DFT results

compound	symmetry	theory	magnetization M [Bohr magnetons per atom]
K2CoMn2S4	C222	r2SCAN	0.0
Fe2OF4·4H2O	C2/m	r2SCAN+U+rVV10	0.0
Ni₂P	P6̄2m, no. 189	r2SCAN	0.0
La₅As₂Te	I4/mcm, no. 140	PBE	0.1
CuMn(HF2)2F2	P21/c	r2SCAN+U	0.4
LaYGeI₂	R3m, no. 160	BEEF-vdW	0.0
TlInS₂	I4̄m2, no. 119	r2SCAN	0.0
Sc₂W₃Ir₃	P4/mmm, no. 123	r2SCAN	0.0